compound & functional & ΔE(strain + steric) [eV per dimer] & E_ion [eV] \\
\hline
Si–O–Si dimer capped by H2N– on the left and –NH2 on the right under +1.5% applied strain & DFT-PBE & -0.17 & 3.64 \\